First-principles data

Within DFT (r2SCAN), the La_Zr–C_O center in ZrHfO4 in Pc (polar orthorhombic phase, Hf and Zr in alternate (001) planes, charge +1, on the O site with 2 Hf at 2.13 to 2.25 Å and 2 Zr at 2.13 to 2.26 Å, atom: Hf with 6 O at 2.04 to 2.18 Å and 1 C at 2.38 Å, 2.4 Å from the defect) is found to have a Hf Bader charge q (ground state) of 2.56 e and a change in Hf Bader charge relative to the perfect crystal of -0.10 e.